Calculated properties

Crystal; Symmetry; System; Functional; Electron band mass [m0]
ordered GeS₀.₅Se₀.₅; Amm2, orthorhombic; -; rev-vdW-DF2; 0.25
Al3P2As; P3m1; -; DFT-PBE; 0.37
Ta2O5; Cm; +1.5% shear strain between [001] and [010]; LAK; 2.62
SrPbTi₂O₆; Imm2, orthorhombic; under uniaxial strain of -1.5% in the [001] direction; DFT-PBE; 0.77